Formula  Case  Method  Remark  C 1s core-electron binding energy (CEBE) from the adsorbate-free substrate's vacuum level on a scale anchored to one measured line [eV]
(101) face of alpha-cristobalite SiO2 carrying 4.9 hydroxyls per square nanometre as single silanols  C atom (in C2H7AlN; bonded to 2 H, C and Al) of the adsorbed product of the step O-AlEt2* + NH3 → O-AlEt(NH2)* + C2H6 (earlier: AlEt3 monomer binds at O-H and loses Et as C2H6), at a coverage of 0.61/nm²  r2SCAN ΔSCF on r2SCAN+rVV10 geometries  its lab check passed, but had no case like this; the product may have lower forms  288.98